Computed values

## a-InGaZnO4, In atom (bonded to 5 O; to 6 O without the defect; 2.15 Å from the defect) at an O vacancy (charge +2; the missing O was bonded to 3 In and 1 Ga; nearest metals In at 2.2 Å, Ga at 2.4 Å, In at 2.4 Å, In at 2.6 Å and Ga at 3.4 Å)
HSE06 on r²SCAN geometries results
remark: such values missed their lab check, which had only other elements; a learned potential made the glass
¹¹⁵In nuclear quadrupole coupling constant (C_Q): 248 MHz